First-principles data

free-standing (-111) slab of monoclinic (P21/c) HfO2 with 5 cation layers, adsorbate: O as peroxide, atoms added per face per cell: 1, cell area: 44 Å² / r2SCAN+rVV10 (remark: not checked against measurements) / longitudinal surface stress along the 6.69 Å edge of the surface cell (negative if compressive): 2.33 N/m / surface stress ⊥ 6.69 Å cell edge (+ tensile, − compressive): 0.65 N/m / magnitude of the surface shear stress along the 6.69 Å cell edge: 0.93 N/m